When a Xe atom (in FXe; bonded to F, and to O of the surface) of reacted XeF2 (split into FXe (on O) and F (on Si)) on amorphous SiO2 with 4.1 OH per nm² (coverage 0.69 per nm²) is calculated with PBEsol ΔSCF on r²SCAN+rVV10 geometries (remark: its lab check passed, but had no case like this; one small patch, and a learned potential made the glass; the surface is metastable, as it has a lower form; other products may be lower; less sure, as electrons probably drifted into a level that the hole pulls down), the BE(Xe 3d5/2) relative to E_vac of the surface prior to adsorption (single-line experimental calibration) is 678.06 eV.